Computed values

formula & symmetry & theory & hole mass (at 3° from the normal to the bc plane) [m_e] & hole mass (along b) [m_e] & hole mass (at 3° from c) [m_e] \\
\hline
LaSbS₂Br₂ & #14 & r2SCAN+rVV10 & 1.2 & 4.2 & 5.4 \\